HSE06 gives B4 N3 P1 in Imm2, No. 44 (remark: doubtful: it includes the strain energy of another functional's geometry) an energy relative to the composition-weighted average of BN and BP in their Fmm2 forms of 309.8 meV/atom.

rev-vdW-DF2 predicts that B4 N1 P3 in Imm2, No. 44 (remark: doubtful: the cell and its end members may not have kept one structure) has an energy relative to the composition-weighted average of BN and BP in their Fmm2 forms of 172.6 meV/atom.